We ran PBEsol on V2Ag3Zn in P4/mmm (remark: not the ground state; doubtful) and found that its electronic DOS in a window of about ±0.2 eV centered on the Fermi energy is 1.090 states/eV per atom, its direction-averaged Drude plasma frequency is 5.276 eV, its intraband plasma energy for polarisation parallel to the basal plane is 5.879 eV, its Drude plasma frequency for light polarized along c is 3.790 eV, its product of resistivity and electron mean free path, averaged over directions is 7.201 10⁻¹⁶ Ω m² and its basal-plane ρλ is 5.931 10⁻¹⁶ Ω m².